WCl5 adsorbed on Si(100)-(2×1) with one NH2 and one H per dimer, all NH2 on the same side of the row, molecular adsorption, coverage 0.85 nm⁻² | r²SCAN+rVV10 (remark: the gap nearly closes, so it's sensitive to the cell and method) | shortest bond from adsorbate W to surface N: 2.22 Å | shortest hydrogen bond (N-H···Cl, from the surface's H to the acceptor): 2.47 Å | largest change in W-Cl bond length on adsorption: 0.115 Å